{"formula": "Rh2Zn2B", "sg": "P4/mbm", "xc": "r2SCAN meta-GGA", "principal component of the electric field gradient at the rhodium site [×10²¹ V/m²]": 10.8, "η_Q(Rh)": 0.38, "principal component of the electric field gradient at the zinc site [×10²¹ V/m²]": -7.39, "η_Q(Zn)": 0.95, "absolute value of eQV_zz/h at the zinc nucleus [MHz]": 21.8, "highest zero-field quadrupole resonance frequency of the Zn nuclei [MHz]": 5.81}
{"formula": "Ca8Pd5Au", "sg": "No. 82", "xc": "r2SCAN meta-GGA", "plasma frequency [eV]": 2.97, "v_F,rms [×10⁵ m/s]": 4.48, "product of resistivity and mean free path [×10⁻¹⁶ Ω m²]": 26.7}
{"formula": "NaTl2AgF6", "sg": "R3", "xc": "r2SCAN meta-GGA", "Tl–F nearest-neighbor distance [Å]": 2.16, "Na–F nearest-neighbor distance [Å]": 2.28, "Ag–F nearest-neighbor distance [Å]": 2.39}
{"formula": "MnNbTe5", "sg": "No. 63", "xc": "HSE06 hybrid DFT", "theoretical bandgap [eV]": 0.0}
{"formula": "PrH2Cl", "sg": "No. 166", "xc": "r2SCAN+rVV10", "hole effective mass m_h* in the (001) plane [m_0]": 0.18}
{"formula": "La2Ir", "sg": "No. 136", "xc": "r2SCAN meta-GGA", "hyperbolic bandwidth [eV]": 0.00, "mean interband ε″ (800–2500 nm)": 28}
{"formula": "Rb4Ba2SnP4", "sg": "Cc", "xc": "r2SCAN+rVV10 shifted to the HSE06 gap", "refractive index at 589 nm normal to the bc plane": 2.83, "refractive index at 589 nm for light polarized along c": 2.88, "refractive index n_b at 589 nm": 2.91}
{"formula": "zinc-blende MgSe", "sg": "No. 216", "xc": "r2SCAN+rVV10 shifted to the HSE06 gap", "RI (long-wavelength limit)": 2.09, "high-frequency dielectric constant ε_∞": 4.36, "index of refraction at 589 nm": 2.17, "V_d": 19, "direct absorption edge (α = 1 μm⁻¹) [eV]": 3.68, "theoretical onset energy in excess of the band gap E_g [eV]": 0.02, "expt.": "MgSe (phase not stated): refractive index 2.44 (at 589 nm); MgSe (rock salt, Fm-3m): electronic permittivity 5.9"}
{"formula": "Y2PdSe", "sg": "No. 63", "xc": "r2SCAN meta-GGA", "principal component of the electric field gradient at the selenium site [×10²¹ V/m²]": 2.50, "η_Q(Se)": 0.10}
{"formula": "Y2InAs", "sg": "No. 166", "xc": "r2SCAN+rVV10", "4d-projected local density of states at the Fermi level per eV per yttrium atom": 0.46, "5s-projected local density of states at the Fermi level per eV per indium atom": 0.022, "5p-projected local density of states at the Fermi level per eV per indium atom": 0.53, "4s-projected local density of states at the Fermi level per eV per arsenic atom": 0.003, "4p-projected local density of states at the Fermi level per eV per arsenic atom": 0.079}
{"formula": "LiTiPdGa", "sg": "No. 216", "xc": "r2SCAN meta-GGA", "band gap pressure coefficient [meV/GPa]": 16.2, "theoretical band gap volume deformation potential [eV]": -2.07, "theoretical a_V (lowest direct gap) [eV]": -2.13, "bulk modulus −V(∂P/∂V) [GPa]": 128}
{"formula": "TiNbNi", "sg": "No. 69", "xc": "r2SCAN meta-GGA", "ρλ along the worst axis [×10⁻¹⁶ Ω m²]": 18.1}
{"formula": "CuGa2Cl8", "sg": "No. 14", "xc": "r2SCAN+U+rVV10", "principal component of the electric field gradient at the copper site [×10²¹ V/m²]": -16.0, "η_Q(Cu)": 0.01, "absolute value of eQV_zz/h at the copper nucleus [MHz]": 85.2, "highest zero-field quadrupole resonance frequency of the Cu nuclei [MHz]": 42.6, "principal component of the electric field gradient at the gallium site [×10²¹ V/m²]": 7.35, "η_Q(Ga)": 0.90}
{"formula": "Ti3Ni3PdAs4", "sg": "No. 6", "xc": "r2SCAN meta-GGA", "ΔE_f [eV/atom]": -0.7}
{"formula": "BiAsS3", "sg": "No. 62", "xc": "r2SCAN+rVV10", "ΔE_f [eV/atom]": -0.3}
{"formula": "Bi4CoS7", "sg": "C2/m", "xc": "r2SCAN meta-GGA", "electron mass parallel to the b-axis [m_0]": 9.9, "electron effective mass in a direction tilted 10 degrees from the c axis [m_0]": 12, "electron mass in a direction 10° away from the perpendicular to the b–c plane [m_0]": 24}